According to CHGNet 0.3.0 (machine-learned potential), K2BaMoWO8 (R3m) (remark: doubtful: the cell and its end members may not have kept one structure) has an energy of mixing from K2BaMo2O8 and K2BaW2O8 in the R-3m structure of -0.863 meV/atom.